DFT results

Calculations on vacancy-mediated migration of iridium in orthorhombic NiSi in Pnma, orthorhombic (starting pair Ir_Si–V_Si, lowest pair with Ir at Ni's site, cell axes with b < a < c) with optB86b-vdW on r2SCAN geometries (remark: not checked against measurements; activation energies built on it missed their lab check) yield a diffusion barrier along [010] of 1.49 eV, an in-plane (100) migration barrier, upper bound of 1.72 eV, an upper bound on the barrier to 3D long-range migration, Em of 1.97 eV and a highest saddle-point energy for solute jumps, relative to the most stable solute–vacancy pair of 1.41 eV.
With optB86b-vdW on r2SCAN geometries, we obtain for Bi migration by the vacancy mechanism in VN in P-6m2 (on N's site, paired with a vacancy of N) (remark: not checked against measurements; a structure wasn't relaxed in its final electronic state; an upper bound; activation energies built on it missed their lab check) a 3D migration barrier of 4.19 eV and a highest saddle-point energy for solute jumps, relative to the most stable solute–vacancy pair of 1.55 eV.
With RPBE on r2SCAN geometries, we obtain for interstitial osmium diffusion in cubic HfC in Fm-3m, cubic (remark: not checked against measurements) a 3D migration barrier of 1.00 eV and a solution energy at the highest saddle point, relative to bulk Os of 10.09 eV.
With optB86b-vdW on r2SCAN geometries, we obtain for vacancy-mediated migration of hafnium in hexagonal Re in P63/mmc, hexagonal (substitutional on the Re site, paired with V_Re) (remark: not checked against measurements) a migration barrier within the (001) plane of 1.70 eV, an upper bound on the barrier to 3D long-range migration, Em of 1.81 eV, a highest saddle-point energy for solute jumps, relative to the most stable solute–vacancy pair of 0.17 eV and a solute–vacancy binding enthalpy at 0 K (positive when the pair is bound) of 0.49 eV.